1. Ag in fcc Ir at the Σ = 11 symmetric tilt boundary, GB plane (113), rotation axis [1-10], solute at the most compressed Ir site of the GB, 1 atom per 0.86 nm²: r²SCAN (remark: this method missed its lab check) impurity segregation energy with respect to the substitutional position in bulk Ir (negative = attractive) -0.03 eV